Simulation summary

Formula	Case	Method	Remark	Result
reaction (CH3)2NNH2* → N(CH3)2* + NH2* on Ir(111) precovered with 1.9 hfac per nm²	1.61 nm² cell, hfac: hexafluoroacetylacetonate	harmonic transition-state theory on RPBE//rev-vdW-DF2	may be too fast, as any rise to the separated fragments isn't counted	log10 of the forward rate constant in s⁻¹ at 200 °C 13.0; log10 of the forward rate constant in s⁻¹ at 300 °C 13.1; log10 of the forward rate constant in s⁻¹ at 400 °C 13.1
elementary step CHCCCHCO* + * → CHCCCH* + CO* on Rh(100)	-	harmonic transition-state theory on RPBE//rev-vdW-DF2	-	log10 of the forward rate constant in s⁻¹ at 200 °C 10.6; log10 of the forward rate constant in s⁻¹ at 300 °C 11.2; log10 of the forward rate constant in s⁻¹ at 400 °C 11.7; log10 kb (s⁻¹ per site, unit coverages) at 300 °C 0.4
dissociation step Al(CH3)3(a) → Al(CH3)2(a) + CH3(a) on the Al-terminated Al3Ta(110) slab with extra Al preadsorbed at an areal density of 17.2 nm⁻²	A = 1.4 nm²	harmonic transition-state theory on rev-vdW-DF2	this method missed its lab check on clean surfaces' barriers; the surface itself rearranges	log10 of the forward rate constant in s⁻¹ at 200 °C 10.1; log10 of the forward rate constant in s⁻¹ at 300 °C 10.5; log10 of the forward rate constant in s⁻¹ at 400 °C 10.8; log10 kb (s⁻¹ per site, unit coverages) at 300 °C 10.7; log10 γ at 300 °C, γ = reaction probability per gas-surface collision -0.5
iodine loss from adsorbed SiFI2 (SiFI2* → SiFI* + I*) on the Ni/Si-terminated NiSi(010) slab with bulk axes b < a < c	-	harmonic transition-state theory on optB88-vdW//rev-vdW-DF2	the same calculation in rev-vdW-DF2 missed its lab check on barriers	log10 of the forward rate constant in s⁻¹ at 200 °C 11.0; log10 of the forward rate constant in s⁻¹ at 300 °C 11.2; log10 of the forward rate constant in s⁻¹ at 400 °C 11.3; log10 kb (s⁻¹ per site, unit coverages) at 300 °C 4.4
the reaction MoO2I* → MoOI* + O* on Si-terminated Mo5Si3(110)	-	harmonic transition-state theory on optB88-vdW//rev-vdW-DF2	the same calculation in rev-vdW-DF2 missed its lab check on barriers; the saddle has no imaginary mode on a rigid slab	log10 of the forward rate constant in s⁻¹ at 200 °C 8.7; log10 of the forward rate constant in s⁻¹ at 300 °C 9.6; log10 of the forward rate constant in s⁻¹ at 400 °C 10.2; log10 kb (s⁻¹ per site, unit coverages) at 300 °C 5.5
the reaction CH3CH2I* → C2H5* + I* on Mo(110) precovered with 1.8 CH2CHCHCH2 per nm²	1.12 nm² cell	harmonic transition-state theory on optB88-vdW//rev-vdW-DF2	the same calculation in rev-vdW-DF2 missed its lab check on clean surfaces' barriers; the layer has a lower arrangement that the search missed; the saddle is mainly another motion than the bond's breaking; further bonds break past the saddle	log10 of the forward rate constant in s⁻¹ at 200 °C 11.8; log10 of the forward rate constant in s⁻¹ at 300 °C 12.0; log10 of the forward rate constant in s⁻¹ at 400 °C 12.1; log10 kb (s⁻¹ per site, unit coverages) at 300 °C -5.0
the reaction Al(CH3)Cl2* → Al(CH3)Cl* + Cl* on Al/Cu-terminated η2-CuAl(001) (axes b < c < a)	-	harmonic transition-state theory on optB88-vdW//rev-vdW-DF2	the same calculation in rev-vdW-DF2 missed its lab check on barriers	log10 of the forward rate constant in s⁻¹ at 200 °C 8.7; log10 of the forward rate constant in s⁻¹ at 300 °C 9.5; log10 of the forward rate constant in s⁻¹ at 400 °C 10.0; log10 kb (s⁻¹ per site, unit coverages) at 300 °C 10.2; log10 γ at 300 °C, γ = reaction probability per gas-surface collision 0.0
the reaction Co(acac)2* → Co(acac)* + acac* on Si-terminated CoSi2(111) precovered with 6.1 Co per nm²	1.49 nm² cell, acac: acetylacetonate	harmonic transition-state theory on RPBE//rev-vdW-DF2	the barrier may be too high, as the path starts above the reactants' lowest state; may be too fast, as any rise to the separated fragments isn't counted	log10 of the forward rate constant in s⁻¹ at 200 °C 7.9; log10 of the forward rate constant in s⁻¹ at 300 °C 9.0; log10 of the forward rate constant in s⁻¹ at 400 °C 9.8; log10 γ at 300 °C, γ = reaction probability per gas-surface collision -8.8